Simulation summary

tetragonal (P42/nmc) ZrO2 with Sr on 6.25% of the cation sites and Ta on 12.5% of the cation sites, stress-free, one quasi-random Zr26Ta4Sr2O64 cell; LDA (remark: not checked against measurements); calculated bandgap (counting any defect levels) 3.43 eV